Computed values

With PBEsol on r2SCAN+rVV10 geometries, we obtain for a perovskite cell of 8 BaTiO<sub>3</sub> units with co-substitution of 4 Ba by Bi and 4 Ti by Sc (single SQS, fully relaxed, space group Cc, pseudocubic a ≤ b ≤ c) (remark: not checked against measurements) a mean Born effective charge of Ti along a of 5.34 e, a mean Born effective charge of Ti along b of 5.34 e, a mean Born effective charge of Ti along c of 4.85 e, a mean Born effective charge of Sc along a of 4.34 e, a mean Born effective charge of Sc along b of 4.34 e and a mean Born effective charge of Sc along c of 4.32 e.
Calculations on rutile TiO2 with 1 Ce for Ti in 16 formula units (stress-free, space group Cm, the ideal rutile cell's axes a ≤ b) with PBEsol on r2SCAN+rVV10 geometries (remark: not checked against measurements; the rutile cell can't hold a distortion that may lower it) yield a mean Born effective charge of Ti along a of 6.12 e, a mean Born effective charge of Ti along b of 6.12 e, a mean Born effective charge of Ti along c of 7.50 e, a mean Born effective charge of Ce along a of 5.64 e, a mean Born effective charge of Ce along b of 5.72 e and a mean Born effective charge of Ce along c of 6.96 e.
With PBEsol on r2SCAN+rVV10 geometries, we obtain for rutile TiO2 with 1 W for Ti and 2 N for O in 16 formula units (lowest arrangement found, stress-free, space group Fmm2, the ideal rutile cell's axes a ≤ b) (remark: not checked against measurements) a mean Born effective charge of Ti along a of 6.31 e, a mean Born effective charge of Ti along b of 6.31 e, a mean Born effective charge of Ti along c of 7.58 e, a mean Born effective charge of W along a of 6.67 e, a mean Born effective charge of W along b of 6.67 e and a mean Born effective charge of W along c of 7.15 e.
Calculations on antimony-doped, titanium-deficient rutile TiO<sub>2</sub> (4 Sb_Ti and 1 Ti vacancy per 12-formula-unit supercell) (lowest arrangement found, stress-free, space group Pmm2, the ideal rutile cell's axes a ≤ b) with PBEsol on r2SCAN+rVV10 geometries (remark: not checked against measurements; the rutile cell can't hold a distortion that may lower it) yield a mean Born effective charge of Ti along a of 5.36 e, a mean Born effective charge of Ti along b of 5.36 e, a mean Born effective charge of Ti along c of 6.70 e, a mean Born effective charge of Sb along a of 5.55 e, a mean Born effective charge of Sb along b of 5.55 e and a mean Born effective charge of Sb along c of 5.12 e.